Simulation summary

SevenNet-0 (machine-learned potential) predicts that In2Al3As3Sb2 in Imm2 (remark: without LO-TO splitting) has a highest phonon wavenumber at q = 0 (without LO–TO splitting) of 316 1/cm.
DFT-LDA gives indium gallium aluminum antimonide (InGa₅AlSb₇) in #160 an E_f of -0.14 eV per atom.
DFT-LDA gives InGa5Al2As8 in R3m (remark: doubtful: the gap is so narrow that the bands may be crossed or inverted) a computed minimum direct energy gap of 0.018 eV.
r2SCAN meta-GGA predicts that NaCN in Pnma has a static k value of 2.8. In the lab, NaCN (Fm-3m) shows a static permittivity of 7.55 (293 K, at 100 kHz).
SevenNet-l3i5 (machine-learned potential) predicts that Cu2Au2SnPbO4 in C2 has an E_f of -0.60 eV per atom.
PET-OMat-S (machine-learned potential) gives Al₃PAs₂ in #36 an average volume per atom of 22.6 Å³ per atom.
r2SCAN meta-GGA gives intermetallic TiTa₇ in #123 (using the TiMo₇ cell parameters) (remark: without LO-TO splitting) a highest phonon wavenumber at q = 0 (without LO–TO splitting) of 257 1/cm.
WC predicts that stannite Cu₂CdSnS₄ in #121 (remark: doubtful: it includes the strain energy of another functional's geometry) has an E_f of -0.44 eV per atom.
DFT (PBEsol) predicts that intermetallic LiNbRhGa in #216 (remark: doubtful) has a static k value of 38.4.
MS-B86bl predicts that intermetallic Ru₃CuAl₄ in #123 (remark: doubtful: it includes the strain energy of another functional's geometry) has an E_f of -0.66 eV per atom.
r2SCAN meta-GGA predicts that CsGeBr₃ in #62 has an E_f of -1.31 eV per atom.
r2SCAN meta-GGA gives K2ZnO2 in Ibam an E_f of -1.48 eV per atom.